First-principles data

K3F2Br [Immm], (100) surface, 10.7 Å film by WC -> surface energy 0.34 J/m²
SrCuBi (11-20) [P6$_{3}$/mmc], 4.6-Å-thick slab by HSE06 (remark: doubtful: it includes the strain energy of another functional's geometry) -> surface energy 0.64 J/m²
HfTi$_{4}$MoN$_{6}$ (110) [C2/m], 8.6-Å-thick slab by PBEsol -> surface energy 2.25 J/m²
Fe5CoNi4 [P4/m], (110) surface, 7.9 Å film by MEAM (force field) -> surface energy 2.33 J/m²
ordered Mg$_{0.5}$Cd$_{0.5}$Te (110) [Pmc2$_{1}$], 11.9-Å-thick slab by HSE06 -> surface energy 0.27 J/m²
AgHg$_{2}$InS$_{4}$ (010) [Cm], 8.2-Å-thick slab by MS-PBEl (remark: doubtful: it includes the strain energy of another functional's geometry) -> surface energy 0.11 J/m²
Fe3Si4 [C2/m], (010) surface, 9.0 Å film by PBEsol (remark: doubtful) -> surface energy 2.15 J/m²
TiAu$_{2}$ (101) [I4/mmm], 12.7-Å-thick slab by vdW-DF2 (remark: doubtful: it includes the strain energy of another functional's geometry) -> surface energy 1.43 J/m²
Pt$_{3}$Ni$_{7}$ (110) [Pmm2], 8.4-Å-thick slab by PBEsol -> surface energy 2.04 J/m²
La$_{4}$RuAu (001) [C2/c], 12.2-Å-thick slab by r2SCAN -> surface energy 0.92 J/m²
FeZn$_{2}$ (001) [Cmcm], 12.6-Å-thick slab by r2SCAN -> surface energy 1.38 J/m²
V$_{5}$Au (100) [Cmmm], 6.5-Å-thick slab by r2SCAN -> surface energy 2.59 J/m²
W$_{3}$GaAl$_{3}$Ge$_{2}$ (001) [C2], 6.7-Å-thick slab by HSE06 (remark: doubtful: it includes the strain energy of another functional's geometry) -> surface energy 2.26 J/m²
Lu$_{2}$TlF$_{7}$ (100) [Cmmm], 10.3-Å-thick slab by PET-MAD-S 1.6 (machine-learned potential) -> surface energy 0.47 J/m²
Mg$_{3}$Pt$_{2}$PdGa$_{3}$ (10-10) [P-62m], 6.0-Å-thick slab by SevenNet-0 (machine-learned potential) -> surface energy 1.17 J/m²
Eu$_{2}$O$_{2}$S (11-20) [P-3m1], 3.8-Å-thick slab by PBEsol+SOC -> surface energy 0.97 J/m²
BaCaGa (101) [P4/nmm], 12.9-Å-thick slab by MACE-MPA-0 (machine-learned potential) -> surface energy 0.42 J/m²
V$_{4}$AgGaC$_{2}$ (11-20) [P-6m2], 5.8-Å-thick slab by MACE-MPA-0 (machine-learned potential) -> surface energy 2.44 J/m²
Rh$_{2}$ZnIn$_{2}$ (100) [P4/mbm], 9.8-Å-thick slab by r2SCAN -> surface energy 1.76 J/m²
SrMg$_{4}$Ga$_{2}$ (100) [Cmmm], 9.0-Å-thick slab by r2SCAN -> surface energy 0.89 J/m²
ordered Ta$_{0.8}$Nb$_{0.2}$Mo (101) [P4/mmm], 9.4-Å-thick slab by PBEsol -> surface energy 3.51 J/m²
FeCo$_{3}$Ni$_{8}$ (10-10) [P-31m], 3.7-Å-thick slab by r2SCAN (remark: doubtful: it includes the strain energy of another functional's geometry) -> surface energy 2.50 J/m²
In$_{2}$GaAl$_{2}$Sb$_{5}$ (100) [I-4m2], 6.7-Å-thick slab by r2SCAN -> surface energy 0.57 J/m²
CoNi$_{2}$Si$_{6}$ (100) [C2/m], 5.7-Å-thick slab by PBEsol -> surface energy 1.75 J/m²
LaBiO2Se [P21/m], (010) surface, 8.1 Å film by PBEsol -> surface energy 0.59 J/m²
Ru$_{3}$GeSi$_{2}$ (110) [P4/mmm], 4.2-Å-thick slab by HSE06 (remark: doubtful: it includes the strain energy of another functional's geometry) -> surface energy 1.89 J/m²
Y$_{5}$PtSe$_{4}$ (100) [I4/mmm], 8.0-Å-thick slab by SOGGA (remark: doubtful: it includes the strain energy of another functional's geometry) -> surface energy 1.18 J/m²
L12 Pd3Sn [Pm-3m], (311) surface, 7.2 Å film by HSE06 (remark: doubtful: it includes the strain energy of another functional's geometry) -> surface energy 1.43 J/m²
TaSi$_{2}$C$_{3}$ (100) [I-4m2], 7.9-Å-thick slab by MS1 (remark: doubtful: it includes the strain energy of another functional's geometry) -> surface energy 1.89 J/m²
KLiS (100) [P4/nmm], 8.5-Å-thick slab by LDA (remark: doubtful: it includes the strain energy of another functional's geometry) -> surface energy 0.61 J/m²
VNiGa (11-20) [P-6m2], 8.1-Å-thick slab by HSE06 (remark: doubtful: it includes the strain energy of another functional's geometry) -> surface energy 2.21 J/m²
HfCo6Ga5 [Cmmm], (010) surface, 12.2 Å film by PET-OMat-S (machine-learned potential) -> surface energy 1.37 J/m²